Computed values

Compound	System	Theory	Remark	Result
amorphous gallium zinc oxide with an atomic Ga:Zn ratio of 1:1	Ga atom (neighbours O at 1.83, 1.84, 1.85 and 1.86 Å; nearest metal Ga at 2.99 Å; 4.79 Å from the defect) at an O vacancy holding one H (charge 0; as H on metal; the missing O was bonded to 1 Ga and 3 Zn; nearest metals Zn at 1.8 Å, Ga at 1.9 Å, Zn at 1.9 Å, Zn at 2.0 Å and Zn at 3.7 Å)	LAK on r²SCAN geometries	not checked against measurements; a learned potential made the glass; it may ionize in a larger cell; the isotropic part lacks core polarization; this form is never the stable one in HSE06	⁶⁹Ga isotropic hyperfine coupling constant 72.5 MHz; smallest-magnitude principal value of the ⁶⁹Ga hyperfine tensor 69.9 MHz; principal ⁶⁹Ga hyperfine coupling constant of intermediate magnitude 70.4 MHz; ⁶⁹Ga hyperfine tensor eigenvalue of greatest magnitude 77.2 MHz
amorphous In-Ga-Zn-O (In:Ga:Zn = 1:3:6)	Ga atom (neighbours O at 1.85, 1.85 and 1.88 Å; nearest metal Zn at 2.69 Å; 1.83 Å from the defect) with the most spin in its sphere at an O vacancy holding one H (charge 0; as H on metal; the missing O was bonded to 1 Ga and 3 Zn; nearest metals Zn at 1.6 Å, Ga at 1.8 Å, Zn at 2.2 Å, Zn at 2.7 Å and Zn at 3.5 Å)	HSE06 on r²SCAN geometries	not checked against measurements; a learned potential made the glass; this method's Ga and In couplings were 30 to 70% too small in two measured radicals; the isotropic part lacks core polarization; this form is never the stable one in HSE06	⁶⁹Ga isotropic hyperfine coupling constant 1530 MHz; smallest-magnitude principal value of the ⁶⁹Ga hyperfine tensor 1460 MHz; principal ⁶⁹Ga hyperfine coupling constant of intermediate magnitude 1464 MHz; ⁶⁹Ga hyperfine tensor eigenvalue of greatest magnitude 1665 MHz
amorphous indium gallium oxide with an atomic In:Ga ratio of 1:5	Ga atom (neighbours O at 1.90, 1.91, 1.97, 2.00 and 2.03 Å; H at 2.02 Å; nearest metal Ga at 2.81 Å; 1.86 Å from the defect) at an O vacancy holding one H (charge 0; as H on metal; the missing O was bonded to 3 Ga; nearest metals Ga at 1.9 Å, Ga at 1.9 Å, Ga at 2.5 Å, Ga at 3.3 Å and Ga at 3.5 Å)	r2SCAN	not checked against measurements; a learned potential made the glass; this method's Ga and In couplings were 30 to 70% too small in two measured radicals; the isotropic part lacks core polarization; this form is never the stable one in HSE06	⁶⁹Ga isotropic hyperfine coupling constant 87.4 MHz; smallest-magnitude principal value of the ⁶⁹Ga hyperfine tensor 83.5 MHz; principal ⁶⁹Ga hyperfine coupling constant of intermediate magnitude 83.7 MHz; ⁶⁹Ga hyperfine tensor eigenvalue of greatest magnitude 95.0 MHz
amorphous In-Ga-Zn-O (In:Ga:Zn = 2:1:1)	Ga atom (neighbours O at 1.81, 1.84 and 1.92 Å; H at 1.57 Å; nearest metal Zn at 3.03 Å; 1.57 Å from the defect) at an O vacancy with one H 2.4 Å away (charge 0; as H on metal; the missing O was bonded to 1 In and 2 Ga; the metals nearest to the vacant site are In at 1.8 Å, In at 2.4 Å, Ga at 2.6 Å, Zn at 3.0 Å and Ga at 3.5 Å)	LAK on r²SCAN geometries	not checked against measurements; a learned potential made the glass; the isotropic part lacks core polarization; this form is never the stable one in HSE06	⁶⁹Ga isotropic hyperfine coupling constant 35.3 MHz; smallest-magnitude principal value of the ⁶⁹Ga hyperfine tensor 30.3 MHz; principal ⁶⁹Ga hyperfine coupling constant of intermediate magnitude 31.1 MHz; ⁶⁹Ga hyperfine tensor eigenvalue of greatest magnitude 44.5 MHz
amorphous Ga2O3	Ga atom (neighbours O at 1.84, 1.88, 1.92 and 1.99 Å; nearest metal Ga at 2.72 Å; 1.82 Å from the defect) at an O vacancy with one H 2.5 Å away (charge 0; as H on metal; the missing O was bonded to 3 Ga; the metals nearest to the vacant site are Ga at 1.8 Å, Ga at 1.8 Å, Ga at 2.5 Å, Ga at 3.1 Å and Ga at 3.4 Å)	HSE06 on r²SCAN geometries	not checked against measurements; a learned potential made the glass; this method's Ga and In couplings were 30 to 70% too small in two measured radicals; the isotropic part lacks core polarization; this form is never the stable one in HSE06	⁶⁹Ga isotropic hyperfine coupling constant 332 MHz; smallest-magnitude principal value of the ⁶⁹Ga hyperfine tensor 308 MHz; principal ⁶⁹Ga hyperfine coupling constant of intermediate magnitude 311 MHz; ⁶⁹Ga hyperfine tensor eigenvalue of greatest magnitude 376 MHz
amorphous In-Ga-Zn-O (In:Ga:Zn = 1:4:1)	Ga atom (neighbours O at 1.84, 1.86 and 1.86 Å; nearest metal Ga at 2.66 Å; 1.75 Å from the defect) with the most spin in its sphere at an O vacancy with one H 3.0 Å away (charge 0; as a hydroxyl; the missing O was bonded to 1 In and 2 Ga; the metals nearest to the vacant site are Ga at 1.4 Å, In at 1.7 Å, Ga at 1.7 Å, Ga at 3.3 Å and Ga at 3.4 Å)	LAK on r²SCAN geometries	not checked against measurements; a learned potential made the glass; it may ionize in a larger cell; the isotropic part lacks core polarization	⁶⁹Ga isotropic hyperfine coupling constant 1910 MHz; smallest-magnitude principal value of the ⁶⁹Ga hyperfine tensor 1858 MHz; principal ⁶⁹Ga hyperfine coupling constant of intermediate magnitude 1860 MHz; ⁶⁹Ga hyperfine tensor eigenvalue of greatest magnitude 2013 MHz
amorphous InGaZnO4 with a low mass density of 5.53 g cm⁻³	metal with the most spin at an O vacancy holding one H (charge 0; with one electron trapped on metals)	r2SCAN	not checked against measurements; a learned potential made the glass; this method's Ga and In couplings were 30 to 70% too small in two measured radicals; the isotropic part lacks core polarization; such forms are almost never the stable ones; some sites may ionize in a larger cell; some sites aren't minima in HSE06	mean isotropic ⁶⁹Ga HFC over 4 sites where that is Ga 2083 MHz; isotropic ⁶⁹Ga hyperfine coupling, lowest of 4 sites where that is Ga 1327 MHz; isotropic ⁶⁹Ga hyperfine coupling, highest of 4 sites where that is Ga 3229 MHz; 1σ scatter of the gallium-69 isotropic hyperfine interaction over 4 sites where that metal is Ga 903 MHz
amorphous gallium zinc oxide with an atomic Ga:Zn ratio of 5:1	Ga atom (neighbours O at 1.86, 1.92, 1.92, 1.94 and 2.03 Å; nearest metal Ga at 2.83 Å; 7.41 Å from the defect) at an O vacancy (charge +1; the missing O was bonded to 4 Ga; nearest metals Ga at 1.8 Å, Ga at 2.0 Å, Ga at 2.2 Å, Ga at 2.4 Å and Ga at 3.0 Å)	r2SCAN	not checked against measurements; a learned potential made the glass; this method's Ga and In couplings were 30 to 70% too small in two measured radicals; the isotropic part lacks core polarization; this form is never the stable one in HSE06	⁶⁹Ga isotropic hyperfine coupling constant 70.1 MHz; smallest-magnitude principal value of the ⁶⁹Ga hyperfine tensor 68.1 MHz; principal ⁶⁹Ga hyperfine coupling constant of intermediate magnitude 68.6 MHz; ⁶⁹Ga hyperfine tensor eigenvalue of greatest magnitude 73.5 MHz
amorphous Ga-Zn oxide (Ga:Zn = 2:1)	Ga atom (neighbours O at 1.88, 1.89, 1.90, 1.99 and 2.12 Å; nearest metal Ga at 2.88 Å; 6.07 Å from the defect) at an O vacancy holding one H (charge 0; as H on metal; the missing O was bonded to 2 Ga and 2 Zn; nearest metals Zn at 1.9 Å, Ga at 2.0 Å, Zn at 2.4 Å, Ga at 2.4 Å and Zn at 3.4 Å)	LAK on r²SCAN geometries	not checked against measurements; a learned potential made the glass; it may ionize in a larger cell; the isotropic part lacks core polarization; this form is never the stable one in HSE06	⁶⁹Ga isotropic hyperfine coupling constant 133 MHz; smallest-magnitude principal value of the ⁶⁹Ga hyperfine tensor 130 MHz; principal ⁶⁹Ga hyperfine coupling constant of intermediate magnitude 130 MHz; ⁶⁹Ga hyperfine tensor eigenvalue of greatest magnitude 140 MHz
amorphous In-Ga-Zn-O (In:Ga:Zn = 1:3:2)	metal with the most spin at an O vacancy holding one H (charge 0; with one electron trapped on metals)	HSE06 on r²SCAN geometries	not checked against measurements; a learned potential made the glass; this method's Ga and In couplings were 30 to 70% too small in two measured radicals; the isotropic part lacks core polarization; such forms are almost never the stable ones; some sites may ionize in a larger cell; some sites have a separate and much higher structure than the next lower charge's	mean isotropic ⁶⁹Ga HFC over 17 sites where that is Ga 2206 MHz; isotropic ⁶⁹Ga hyperfine coupling, lowest of 17 sites where that is Ga 629 MHz; isotropic ⁶⁹Ga hyperfine coupling, highest of 17 sites where that is Ga 3988 MHz; 1σ scatter of the gallium-69 isotropic hyperfine interaction over 17 sites where that metal is Ga 948 MHz
amorphous In-Ga-Zn-O (In:Ga:Zn = 3:1:2)	Ga atom (neighbours O at 1.94, 1.95, 1.99 and 2.01 Å; H at 1.65 Å; nearest metal Ga at 2.97 Å; 1.65 Å from the defect) at an O vacancy holding one H (charge 0; as H on metal; the missing O was bonded to 2 In and 1 Ga; nearest metals Ga at 1.8 Å, In at 2.4 Å, In at 2.5 Å, Ga at 3.1 Å and Zn at 3.2 Å)	HSE06 on r²SCAN geometries	not checked against measurements; a learned potential made the glass; it may ionize in a larger cell; this method's Ga and In couplings were 30 to 70% too small in two measured radicals; the isotropic part lacks core polarization; this form is never the stable one in HSE06	⁶⁹Ga isotropic hyperfine coupling constant 229 MHz; smallest-magnitude principal value of the ⁶⁹Ga hyperfine tensor 214 MHz; principal ⁶⁹Ga hyperfine coupling constant of intermediate magnitude 215 MHz; ⁶⁹Ga hyperfine tensor eigenvalue of greatest magnitude 256 MHz